{"formula": "W2S7", "sg": "P3m1", "xc": "r²SCAN", "calculated Kane energy at the minimum direct band gap [eV]": 0.00}
{"formula": "3R-silver indium oxide", "xc": "r²SCAN", "static ε_r": 8}
{"formula": "anti-ThCr2Si2-type La2BiO2", "xc": "GGA-PBEsol", "bulk modulus B_0 [GPa]": 65}
{"formula": "hexagonal K3Ni2SbO6", "sg": "P6_3/mcm", "xc": "r²SCAN+U", "total magnetic moment per atom [μ_B/atom]": 0.0}
{"formula": "NaTaSe2", "sg": "P63/mmc", "xc": "HSE", "calculated E_gap [eV]": 0.9}
{"formula": "orthorhombic ZnSb2", "sg": "Pna2_1", "case": "carriers: electrons", "xc": "a thermal average over PBEsol's bands (fitted to HSE06's, with spin-orbit coupling)", "m*_cond (electrons, HSE06 bands) [m_0]": 0.393}
{"formula": "tetragonal Hg2GeSiP4", "sg": "I-4", "xc": "HSE", "total magnetic moment per atom [μ_B/atom]": 0.0}
{"formula": "rhombohedral Tl2CaSe2", "sg": "R-3m", "case": "temperature: 300", "xc": "r²SCAN+rVV10", "largest eigenvalue of κ_lat (r2SCAN, phonon BTE, T = 300 K) [W/mK]": 1.29, "direction-averaged phonon thermal conductivity of the isotopically pure crystal at 300 K from the Boltzmann transport equation with r2SCAN [W/mK]": 1.17, "τ_4ph⁻¹/τ_tot⁻¹ for heat-carrying modes (r2SCAN-BTE, T = 300 K) [%]": 9.3, "Λ at κ_cum/κ_L = 0.5 (r2SCAN phonon BTE, 300 K) [nm]": 9.8, "lattice thermal conductivity along the a axis at 300 K from the Boltzmann transport equation with r2SCAN [W/mK]": 1.29, "r2SCAN lattice thermal conductivity κ_L in the b direction at 300 K from the phonon Boltzmann equation [W/mK]": 1.29}
{"formula": "monoclinic PbSc3Te6", "sg": "C2/m", "xc": "r²SCAN", "E_f [eV atom⁻¹]": -1.1}
{"formula": "tetragonal ZnBeSi2N4", "sg": "I-4", "xc": "r²SCAN with the gap of HSE06, with independent particles", "largest principal refractive index in the long-wavelength limit": 2.09, "single-oscillator energy E_0 [eV]": 10.4}
{"formula": "tetragonal yttrium tritelluride", "sg": "I4_1/amd", "xc": "G₀W₀@r²SCAN", "G0W0 electron lifetime at 2 eV [fs]": 17.3, "hot-electron inelastic mean free path at 2 eV calculated with G0W0 [nm]": 10.8, "hot-electron inelastic mean free path at 5 eV calculated with G0W0 [nm]": 1.9, "G0W0 hole lifetime at 2 eV [fs]": 9.1, "inelastic mean free path (IMFP) of 2 eV holes from G₀W₀ [nm]": 4.0}
{"formula": "tetragonal Mg2AuGa8", "sg": "P4/mmm", "xc": "r²SCAN", "total magnetic moment per atom [μ_B/atom]": 0.0}
{"formula": "hexagonal TaReN2", "sg": "P-6m2", "case": "start: r²SCAN", "xc": "G₀W₀@r²SCAN", "G0W0 electron lifetime at 2 eV [fs]": 2.5, "hot-electron inelastic mean free path at 2 eV calculated with G0W0 [nm]": 0.6, "G0W0 hole lifetime at 2 eV [fs]": 8.8, "inelastic mean free path (IMFP) of 2 eV holes from G₀W₀ [nm]": 3.1, "hot-electron inelastic mean free path at 5 eV calculated with G0W0 [nm]": 0.9}
{"formula": "Ca2TiNbO6", "sg": "P21/c", "xc": "r²SCAN, from the Fermi surface", "mean plasma energy ħω_p [eV]": 3.17}
{"formula": "orthorhombic CdZn2TeIBr3", "sg": "C222_1", "xc": "HSE", "calculated E_gap [eV]": 2.7}
{"formula": "SrHoNiH5", "sg": "P21/m", "case": "gap: HSE06, wavelength: 193, period: 100, width: 30, height: 120", "xc": "Meep, on r²SCAN with the gap of HSE06", "WGP extinction ratio at 193 nm [dB]": 34.4, "193 nm transmittance as a wire-grid polarizer [%]": 35}
{"formula": "trigonal Cu4Ga5Al", "sg": "P-3m1", "xc": "r²SCAN", "root mean square Fermi velocity [10⁵ m/s]": 9.59, "ω_p,a [eV]": 7.28, "b-axis plasma energy ħω_p [eV]": 7.28, "plasma frequency for light polarized along c [eV]": 7.05}
{"formula": "Sr6HoSc(BO3)6", "sg": "R-3", "xc": "r²SCAN", "bulk modulus B_0 [GPa]": 80}
{"formula": "orthorhombic MnCoGe", "xc": "GGA-PBEsol", "bulk modulus B_0 [GPa]": 164}
{"formula": "monoclinic molybdenum(VI) oxide", "sg": "P2_1", "case": "wavelength: 355, thickness: 2000, diameter: 50, bias: 3, gap: HSE06, bands: semilocal", "xc": "a photodiode's simulation (drift-diffusion, with HSE06's gap and AMSET on r²SCAN's bands)", "remark": "without piezoelectric scattering", "photodiode f_3dB [GHz]": 1.62, "bandwidth-efficiency product [GHz]": 1.61, "saturation current density J_sat [A/cm²]": 1215.1}
{"formula": "orthorhombic strontium scandate", "sg": "Cmcm", "xc": "DD-RSH-CAM with spin-orbit coupling", "calculated E_g^dir − E_g (DD-RSH-CAM) [eV]": 0.12}
{"formula": "Sc4O3N", "sg": "R-3m", "xc": "r²SCAN with the coupling to phonons", "electronic heat capacity coefficient γ_el (r2SCAN functional) [mJ/(mol K²)]": 10.40}
{"formula": "monoclinic Sr7Mn4O15", "sg": "P2_1/c", "case": "temperature: 300, mass of: Sr, mass: 137.3", "xc": "Boltzmann equation in r²SCAN+U, with Sr's mass set to 137.3", "remark": "without scattering by spins", "lattice thermal conductivity along the b axis at 300 K (BTE, r2SCAN+U) with the atomic mass of one element modified [W/mK]": 1.46, "c-axis lattice thermal conductivity at 300 K from the Boltzmann transport equation in r2SCAN+U with the atomic mass of one element modified [W/mK]": 1.54}
{"formula": "orthorhombic Sc5Si6", "sg": "Cmmm", "xc": "r²SCAN", "E_f [eV atom⁻¹]": -0.8}